First-principles data

Al2SbBi (R3m) was studied in PBEsol, where its hole conductivity effective mass (directional harmonic mean) equals 0.075 mₑ.

Within WC, a sheet of Sc2SeTe2 (+2.4% uniaxial strain in its plane, at right angles to a shortest lattice vector) is found to have a hole conductivity effective mass (directional harmonic mean) of 0.175 mₑ.

Within GLLB-SC, double perovskite barium calcium tungstate (Fm-3m) (ε_biax = +1.6% in the (001) plane) (remark: doubtful) is found to have a hole conductivity effective mass (directional harmonic mean) of 2.167 mₑ.

Within r2SCAN, TiSi4C5 (Imm2) (remark: doubtful) is found to have a hole conductivity effective mass (directional harmonic mean) of 0.867 mₑ.

B2Te5 (I4/m) was studied in PBEsol, where its hole conductivity effective mass (directional harmonic mean) equals 0.293 mₑ.

Within PBEsol+D3(BJ), SnGeSi2O8 (P3) (at 6 GPa) (remark: doubtful) is found to have a hole conductivity effective mass (directional harmonic mean) of 1.346 mₑ.

B3PSb2 (P3m1) (ε_biax = +1% in the (0001) plane) was studied in LDA, where its hole conductivity effective mass (directional harmonic mean) equals 0.237 mₑ.

Within rev-vdW-DF2, trigonal GST-225 (+1% [11-20] uniaxial strain) (remark: doubtful: the gap is so narrow that the bands may be inverted) is found to have a hole conductivity effective mass (directional harmonic mean) of 0.040 mₑ.

alpha-silicon nitride (ε_biax = +1.6% in the (11-20) plane) was studied in PBE, where its hole conductivity effective mass (directional harmonic mean) equals 1.484 mₑ and its average in-plane stress (tensile positive) equals 7.051 GPa.

SnCSi2O8 (C2) (at 4 GPa) was studied in LDA, where its hole conductivity effective mass (directional harmonic mean) equals 2.778 mₑ.

Within mBJ, Hf2PtNiSn2 (R3m) is found to have a hole conductivity effective mass (directional harmonic mean) of 0.485 mₑ.

Within PBEsol, Sn3SiC4 (P-43m) (+1% biaxial strain in the (001) plane, other dimensions held) is found to have a hole conductivity effective mass (directional harmonic mean) of 0.496 mₑ, a strain energy of 2.959 meV per atom and an average in-plane stress (tensile positive) of 3.374 GPa.

Li2Co3NbO8 (P63mc) (-1.2% uniaxial strain along [11-20]) was studied in PBE (remark: doubtful), where its hole conductivity effective mass (directional harmonic mean) equals 3.772 mₑ.

Within mBJ, InLiH2F2 (R3m) (at 8 GPa) is found to have a hole conductivity effective mass (directional harmonic mean) of 1.152 mₑ.

Within PBEsol, Pb2HfSnO6 (P4/mmm) (remark: doubtful) is found to have a hole conductivity effective mass (directional harmonic mean) of 1.751 mₑ.

Within PBE, InAlMgO4 (R3m) (+3% shear, axes [11-20] and [0001]) (remark: doubtful) is found to have a hole conductivity effective mass (directional harmonic mean) of 2.344 mₑ.